Computed values

With GFN1-xTB (tight binding), we obtain for Ga₂PAs [#156] (on the lattice of In2PAs) a shear modulus (Hill average) of 26.13 GPa, a Young's modulus (Hill average) of 59.68 GPa, an elastic constant C11 of 65.94 GPa, an elastic constant C12 of 12.33 GPa, an elastic constant C13 of 6.76 GPa and an elastic constant C33 of 66.60 GPa. Calculations on CoPt2Ni [I-4m2] with EAM (force field) yield a shear modulus (Hill average) of 59.64 GPa, a Young's modulus (Hill average) of 164.6 GPa, an elastic constant C11 of 270.4 GPa, an elastic constant C12 of 206.8 GPa, an elastic constant C13 of 204.6 GPa and an elastic constant C33 of 279.9 GPa. With PBE, we obtain for Na₆BiAs [#123] (remark: doubtful) a shear modulus (Hill average) of 9.95 GPa, a Young's modulus (Hill average) of 25.83 GPa, an elastic constant C11 of 41.60 GPa, an elastic constant C12 of 2.99 GPa, an elastic constant C13 of 19.22 GPa and an elastic constant C33 of 25.16 GPa. Calculations on FeMn2Sn [Fm-3m] with PET-OMat-S (machine-learned potential) yield a shear modulus (Hill average) of 30.26 GPa, a Young's modulus (Hill average) of 84.68 GPa, an elastic constant C11 of 142.8 GPa, an elastic constant C12 of 138.1 GPa, an elastic constant C44 of 89.80 GPa and a Poisson's ratio (Hill average) of 0.399.